| formula | space group | theory | result | experiment |
|---|---|---|---|---|
| tetragonal MnTlAs | P4/nmm, No. 129 | r2SCAN+rVV10 | density 7.83 g/cc; E_coh 3.25 eV atom⁻¹; density of states at the Fermi level 0.127 per eV per atom | - |
| trigonal CuCl | P3_121, No. 152 | r²SCAN | density 3.87 g/cc; energy above the convex hull of competing phases 115 meV per atom; E_coh 3.09 eV atom⁻¹ | CuCl (F-43m): cohesive energy = 3.16 eV per atom (heats of formation); CuCl (cubic, F-43m): density = 4.14 g/cm³ (298 K) |
| orthorhombic Zn2PCl | Pmc2_1, No. 26 | r2SCAN+rVV10 | density 3.83 g/cc; energy above the convex hull of competing phases 18 meV per atom; E_coh 2.73 eV atom⁻¹ | - |
| PdV2S6 | C2/m | r2SCAN+rVV10 | density 4.21 g/cc; energy above the convex hull of competing phases 70 meV per atom; E_coh 4.39 eV atom⁻¹; density of states at the Fermi level 0.15 per eV per atom | - |
| 4Hb-TaS2 | - | r2SCAN+rVV10 | density 7.05 g/cc; energy above the convex hull of competing phases 11 meV per atom; E_coh 6.03 eV atom⁻¹; density of states at the Fermi level 0.52 per eV per atom | TaS2 (hexagonal): density = 6.86 g/cm³ (298 K); TaS2 (phase not stated): cohesive energy = 5.87 eV per atom |
| KPb2Se2Br | I4/mmm | optB86b-vdW | density 6.13 g/cc; energy above the convex hull of competing phases 45 meV per atom | - |
| tetragonal Cu2Be | I4/mmm, No. 139 | r²SCAN | density 7.41 g/cc; energy above the convex hull of competing phases 6 meV per atom; E_coh 3.93 eV atom⁻¹; density of states at the Fermi level 0.24 per eV per atom | - |
| Nb3V4Pd | Im-3m | r2SCAN+rVV10 | density 8.05 g/cc; energy above the convex hull of competing phases 76 meV per atom; E_coh 5.62 eV atom⁻¹; density of states at the Fermi level 0.67 per eV per atom | - |